r2SCAN+rVV10 predicts that AcCuCl4 (I41/a, no. 88) has an effective mass of electrons of 1.20 mₑ.
r2SCAN meta-GGA predicts that Cu3GaSe4 (I-42m) has an elastic constant C11 of 86.2 GPa, an elastic constant C12 of 67.6 GPa, an elastic constant C13 of 64.9 GPa, an elastic constant C33 of 93.8 GPa, an elastic constant C44 of 29.3 GPa and an elastic constant C66 of 29.4 GPa.